First-principles data

[HSE06] A-lanthanum sesquioxide, cobalt-on-lanthanum substitution, charge -2, spin 1, about C1 symmetry, nucleus: O with 1 Co at 2.29 Å and 5 La at 2.54 to 2.84 Å, 2.29 Å from the atom with the most spin: ¹⁷O isotropic hyperfine coupling constant = -12.4 MHz, uniaxial hyperfine constant b of the oxygen-17 nucleus (A∥ = a + 2b) = -3.14 MHz, ¹⁷O quadrupole coupling constant = -0.74 MHz, asymmetry parameter η = 0.49, Voronoi atomic spin population ρ = 0.027 electrons, Ns↑ − Ns↓ in the atom's PAW sphere = 0.003 electrons
[PBEsol on HSE06 geometries] monoclinic zirconium(IV) oxide in P21/c, monoclinic, aluminum-on-zirconium substitution neighboring interstitial fluorine, charge -1, spin 1/2, about C1 symmetry, nucleus: O with 1 O at 2.07 Å and 3 Zr at 2.21 to 2.26 Å, part of the defect and with the most spin (remark: this charge is never the stable one): ¹⁷O isotropic hyperfine coupling constant = -35.9 MHz, uniaxial hyperfine constant b of the oxygen-17 nucleus (A∥ = a + 2b) = -83.7 MHz, ¹⁷O quadrupole coupling constant = -7.36 MHz, Voronoi atomic spin population ρ = 0.539 electrons